## VWSe₄ (space group P6̄m2, #187)
PBE+D3(BJ) results
average volume per atom: 19.5 Å³/atom

## In₃GaSb₂As₂ (space group P4̄m2, #115)
DFT (r2SCAN) results
enthalpy of formation: -0.28 eV/atom

## thortveitite-type In₂Si₂O₇
B3LYP results
theoretical electronic band gap: 4.76 eV

## CdCuO2 (space group R3m)
DFT (LDA) results
DOS within ~0.2 eV of E_F: 0.830 states/eV per atom
Fermi velocity averaged over the Fermi surface: 1.878 10⁵ m/s
highest spin moment of any atom: 0.000 Bohr magnetons

## GeSi7C8 (space group P3m1)
HSE06@PBE results
theoretical electronic band gap: 2.79 eV

## Pb3Se2Te (space group P-3m1), +0.75% biaxial strain in the (0001) plane
DFT (r2SCAN) results
average volume per atom: 31.2 Å³/atom

## zinc-blende SiGe (space group F-43m), +2.4% biaxial strain in the (110) plane, other dimensions held
PET-OMAD-S (machine-learned potential) results
minimum optical phonon frequency ω_min at the Γ point (imaginary modes negative): 380.4 1/cm

## ZrNCl, freestanding sheet, +0.75% in-plane uniaxial strain perpendicular to the shortest lattice vector
DFT (r2SCAN) results
minimum optical phonon frequency ω_min at the Γ point (imaginary modes negative): 120.9 1/cm

## Cd₃S₂Se (space group P3m1, #156), at 3 GPa
revTPSS results
theoretical electronic band gap: 0.99 eV

## YAl₃O₆ (space group C2/m, #12)
GW (G0W0 from PBEsol) results
theoretical electronic band gap: 6.83 eV

## Pb₂ZrTiO₆ (space group P4/mmm, #123)
SevenNet-0 (machine-learned potential) results
compression modulus: 164 GPa
measured: PbZr0.5Ti0.5O3 (alloy): bulk modulus 76 GPa (ceramic, sample possibly porous)

## Fe (space group Fm3̄m, #225)
PET-MAD-S 1.6 (machine-learned potential) results
Hill shear modulus: 150.1 GPa
E_Hill: 374.5 GPa
C11: 370.6 GPa
C12: 184.9 GPa
C44: 207.2 GPa
ν_VRH: 0.247
measured: Fe (Im-3m): Young's modulus 210 GPa (99% Fe), Poisson's ratio 0.28 (welded); Fe (α bcc, Im-3m): shear modulus 82 GPa

## YSc2In2N5 (space group R3m), +1.5% uniaxial strain along [11-20]
DFT-PBEsol results
remark: doubtful
effective mass of electrons: 0.54 m0

## Ti₂TaWAl₈ (space group Imm2, #44), uniaxially strained by +1.5% along [100]
PET-OMat-S (machine-learned potential) results
strain energy: 1.209 meV per atom
uniaxial stress (tension positive): 1.597 GPa

## ScBN₂ (space group Cm, #8)
rVV10 results
theoretical electronic band gap: 0.30 eV

## NaTlCl₃ (space group Fm3̄m, #225)
DFT-PBEsol results
reciprocal of the direction-averaged inverse hole effective mass: 0.516 m0